Computed values

Formula, Space group, Case, Method, Remark, Result, expt.
HOF, P212121, -, rVV10, -, lowest Γ-point phonon frequency excluding acoustic modes (imaginary reported as negative) 76.75 1/cm, -
CaBe2As2, "P-3m1, No. 164", -, DFT (LDA), -, cell volume per atom 16.8 Å³ per atom, -
wurtzite CdSe, P63mc, "+2% biaxial strain in the (10-10) plane, other dimensions held", B1WC, -, theoretical band gap 1.31 eV, unstrained CdSe (P63mc): band gap = 1.75 eV (298 K)
CdZnS2, "R3m, No. 160", -, optB88-vdW, -, theoretical band gap 1.14 eV, -
SrCaSn2Te2S2, "P2/m, No. 10", -, PET-OMat-S (machine-learned potential), -, B0 42 GPa, -
RhNiCu, "P3m1, No. 156", -, hybrid DFT (HSE06), -, formation energy -0.06 eV atom⁻¹, -
Ti3Co2Cu, "P4/mmm, No. 123", -, PET-OMat-S (machine-learned potential), -, C44 54.50 GPa; Hill-averaged Poisson ratio 0.370; vL (polycrystal) 5.457 km/s; polycrystalline shear wave velocity 2.480 km/s; ΘD (elastic) 348.4 K, -
Rb2SiGeH6, "Pm, No. 6", -, DFT (r2SCAN), -, theoretical band gap 2.48 eV, -
KLuIn2Br6, R3, -, r²SCAN+rVV10, doubtful: it relaxed to a cell whose proportions differ from the given one's by over 8%, cell volume per atom 35.0 Å³ per atom, -
TeO3 (tellurium trioxide), "R-3c, No. 167", -, DFT (LDA), doubtful: it includes the strain energy of another functional's geometry, formation energy -1.26 eV atom⁻¹, formation enthalpy = -348 kJ/mol (298 K)
FeNiP, "P-62m, No. 189", [11-20]–[0001] shear strain: +3.6%, r²SCAN+rVV10, -, net spin moment 0.72 μB per atom, -
La2PTe, "P4/mmm, No. 123", -, DFT-PBEsol, -, ΘD (elastic) 267.7 K, -
In2SeS, "P2/m, No. 10", -, DFT (r2SCAN), without LO-TO splitting, highest optical phonon frequency at Γ 315 1/cm, -
Ge5C3, "R3m, No. 160", -, DFT (r2SCAN), -, lowest Γ-point phonon frequency excluding acoustic modes (imaginary reported as negative) 53.00 1/cm, -
Pb4SnTe5, "Immm, No. 71", -, DFT (r2SCAN), -, theoretical band gap 0.79 eV, "Pb0.8Sn0.2Te (alloy, Fm-3m): band gap = 0.21 eV (300 K, p-type, electrolyte contact, near-surface region, capacitance-voltage extrapolation)"
WHfVO6, P312, -, DFT (LDA), not the ground state, density of states N(E) averaged over approximately EF ± 0.2 eV 0.459 states/eV per atom; spin polarisation near the Fermi level 8.70 %; maximum local spin moment 1.620 μB, -